{"formula": "perovskite KNiF3", "sg": "Pm-3m", "xc": "revPBE+D3", "elastic constant C33 [GPa]": 136, "elastic constant C44 [GPa]": 33.9, "elastic constant C66 [GPa]": 33.9}